Q: What does r²SCAN give for sodalite-type Sr₄Al₆O₁₂Se?
A: The phonon free energy F_ph(50 K) is 74 meV atom⁻¹, the phonon free energy F_ph(100 K) is 72 meV atom⁻¹, the phonon free energy F_ph(200 K) is 61 meV atom⁻¹, the phonon free energy F_ph(298 K) is 43 meV atom⁻¹, the phonon free energy F_ph(600 K) is -47 meV atom⁻¹ and the phonon free energy F_ph(1000 K) is -219 meV atom⁻¹.

Q: What does r²SCAN give for KIO₃ in R3c?
A: The phonon free energy F_ph(50 K) is 52 meV atom⁻¹, the phonon free energy F_ph(100 K) is 47 meV atom⁻¹, the phonon free energy F_ph(200 K) is 29 meV atom⁻¹, the phonon free energy F_ph(298 K) is 2 meV atom⁻¹, the phonon free energy F_ph(600 K) is -120 meV atom⁻¹ and the phonon free energy F_ph(1000 K) is -337 meV atom⁻¹.

Q: What does r²SCAN+rVV10 give for CoS in C2/m?
A: The phonon free energy F_ph(50 K) is 43 meV atom⁻¹, the phonon free energy F_ph(100 K) is 41 meV atom⁻¹, the phonon free energy F_ph(200 K) is 27 meV atom⁻¹, the phonon free energy F_ph(298 K) is 3 meV atom⁻¹, the phonon free energy F_ph(600 K) is -110 meV atom⁻¹ and the phonon free energy F_ph(1000 K) is -317 meV atom⁻¹.

Task: estimate the r²SCAN result for K3NpO4 in P2/c.
Answer: phonon free energy F_ph(50 K) 44 meV atom⁻¹, phonon free energy F_ph(100 K) 41 meV atom⁻¹, phonon free energy F_ph(200 K) 25 meV atom⁻¹, phonon free energy F_ph(298 K) 0.0 meV atom⁻¹, phonon free energy F_ph(600 K) -116 meV atom⁻¹ and phonon free energy F_ph(1000 K) -329 meV atom⁻¹

Task: estimate the r²SCAN+U result for Ca₂MgFe(CO₃)₄ in P1̄.
Answer: phonon free energy F_ph(50 K) 104 meV atom⁻¹, phonon free energy F_ph(100 K) 103 meV atom⁻¹, phonon free energy F_ph(200 K) 95 meV atom⁻¹, phonon free energy F_ph(298 K) 81 meV atom⁻¹, phonon free energy F_ph(600 K) 8 meV atom⁻¹ and phonon free energy F_ph(1000 K) -137 meV atom⁻¹

Task: estimate the r²SCAN+U result for NdCu₃Fe₄O₁₂ in Im3̄.
Answer: phonon free energy F_ph(50 K) 67 meV atom⁻¹, phonon free energy F_ph(100 K) 66 meV atom⁻¹, phonon free energy F_ph(200 K) 59 meV atom⁻¹, phonon free energy F_ph(298 K) 45 meV atom⁻¹, phonon free energy F_ph(600 K) -36 meV atom⁻¹ and phonon free energy F_ph(1000 K) -198 meV atom⁻¹

Q: What does r²SCAN give for Y₃ONS₂ in C2/m?
A: The phonon free energy F_ph(50 K) is 50 meV atom⁻¹, the phonon free energy F_ph(100 K) is 48 meV atom⁻¹, the phonon free energy F_ph(200 K) is 36 meV atom⁻¹, the phonon free energy F_ph(298 K) is 15 meV atom⁻¹, the phonon free energy F_ph(600 K) is -88 meV atom⁻¹ and the phonon free energy F_ph(1000 K) is -282 meV atom⁻¹.

Q: What does r²SCAN+U give for SrNiPuO₆ in C2/c?
A: The phonon free energy F_ph(50 K) is 61 meV atom⁻¹, the phonon free energy F_ph(100 K) is 59 meV atom⁻¹, the phonon free energy F_ph(200 K) is 48 meV atom⁻¹, the phonon free energy F_ph(298 K) is 30 meV atom⁻¹, the phonon free energy F_ph(600 K) is -64 meV atom⁻¹ and the phonon free energy F_ph(1000 K) is -245 meV atom⁻¹.

Q: What does r²SCAN give for Ta2NiRuSn2 in I-42d?
A: The phonon free energy F_ph(50 K) is 31 meV atom⁻¹, the phonon free energy F_ph(100 K) is 28 meV atom⁻¹, the phonon free energy F_ph(200 K) is 10 meV atom⁻¹, the phonon free energy F_ph(298 K) is -19 meV atom⁻¹, the phonon free energy F_ph(600 K) is -150 meV atom⁻¹ and the phonon free energy F_ph(1000 K) is -383 meV atom⁻¹.

Task: estimate the r²SCAN+rVV10 result for Pb₃SbBr₃ in P2₁/m.
Answer: phonon free energy F_ph(50 K) 11 meV atom⁻¹, phonon free energy F_ph(100 K) 0.0 meV atom⁻¹, phonon free energy F_ph(200 K) -38 meV atom⁻¹, phonon free energy F_ph(298 K) -87 meV atom⁻¹, phonon free energy F_ph(600 K) -285 meV atom⁻¹ and phonon free energy F_ph(1000 K) -607 meV atom⁻¹

Task: estimate the r²SCAN result for antifluorite Li₂Te in Fm3̄m.
Answer: phonon free energy F_ph(50 K) 39 meV atom⁻¹, phonon free energy F_ph(100 K) 36 meV atom⁻¹, phonon free energy F_ph(200 K) 19 meV atom⁻¹, phonon free energy F_ph(298 K) -7 meV atom⁻¹, phonon free energy F_ph(600 K) -128 meV atom⁻¹ and phonon free energy F_ph(1000 K) -348 meV atom⁻¹

Q: What does r²SCAN give for BiGaCrO₆ in P4₂nm?
A: The phonon free energy F_ph(50 K) is 68 meV atom⁻¹, the phonon free energy F_ph(100 K) is 67 meV atom⁻¹, the phonon free energy F_ph(200 K) is 59 meV atom⁻¹, the phonon free energy F_ph(298 K) is 44 meV atom⁻¹, the phonon free energy F_ph(600 K) is -38 meV atom⁻¹ and the phonon free energy F_ph(1000 K) is -201 meV atom⁻¹.